Simulation summary

MgSiO3 [Cm] / r²SCAN (remark: doubtful) / hole effective mass (harmonic mean over directions) 1.636 m_e
K2PdF4 [#139], biaxially strained by -1% in the (001) plane / GGA-PBEsol / DOS within ~0.2 eV of EF 0.247 states/eV per atom